Simulation summary

| formula | system | functional | minimum H-Ti distance between adsorbate H and surface Ti [Å] | minimum B-O distance between adsorbate B and surface O [Å] | largest change in B–H bond distance upon adsorption [Å] |
|---|---|---|---|---|---|
| BH3 on the bare (101) surface of anatase TiO2 | adsorbed as the whole molecule, 0.86 per square nanometre | r2SCAN+rVV10 | 1.89 | 1.49 | 0.110 |